Formula & System & Functional & Effective coordination number around O & Mean bond length around O [Å] \\
\hline
aluminum-doped tetragonal Hf$_{0.25}$Zr$_{0.75}$O$_{2}$ (space group P42/nmc) with Al on 6.25% of its cation sites and compensating vacancies on 1.56% of its O sites & stress-free, one quasi-random Zr23Hf7Al2O63 cell & r2SCAN+rVV10 & 3.1 & 2.110 \\
wurtzite Zn$_{0.67}$Mg$_{0.33}$O doped with 4.17% Be on the cation sites & stress-free, one quasi-random Zn30Mg16Be2O48 cell & r2SCAN+rVV10 & 3.9 & 1.946 \\
monoclinic P21/c Hf$_{0.5}$Zr$_{0.5}$O$_{2}$ with 12.5% cation-site Pr doping and 3.12% of O sites vacant for charge compensation & stress-free, one quasi-random Hf14Zr14Pr4O62 cell & r2SCAN+rVV10 & 3.3 & 2.145 \\
polar orthorhombic (Pca21) HfO$_{2}$ with Ba on 3.12% of the cation sites and Ta on 6.25% of the cation sites & stress-free, one quasi-random Hf29Ta2BaO64 cell & r2SCAN+rVV10 & 3.3 & 2.125 \\
polar orthorhombic (Pca21) HfO$_{2}$ with Sc on 6.25% of the cation sites and P on 6.25% of the cation sites & stress-free, one quasi-random Hf28Sc2P2O64 cell & r2SCAN+rVV10 & 3.0 & 2.046 \\